orthorhombic CaHfO$_{3}$ in Pnma, orthorhombic by PBE → density 6.82 g/cm³, energy above competing phases -34 meV/atom, cohesive energy 6.88 eV/atom
Ca$_{2}$RuO$_{3}$Cl in Pmc2$_{1}$, orthorhombic by r2SCAN+rVV10 → volume 14 Å³ per atom
RbFe$_{2}$O$_{4}$ in I$\bar{4}$, tetragonal by r²SCAN → net moment 0.1 μB per atom
Al4 Bi1 Se5 in Pmm2, gap: HSE06, wavelength: 589, thickness: 500 by r2SCAN+rVV10 with independent particles and HSE06's gap, where absorption reaches 1 per μm (remark: by direct transitions alone, 0.66 eV above the indirect gap) → photon energy at which absorption reaches 1 per μm 2.23 eV